First-principles data

formula  space group  system  theory  volume [Å³ per atom]
triclinic BaAl2SiSe6  #1  (010)-plane biaxial strain: +1.2%  DFT (r2SCAN)  27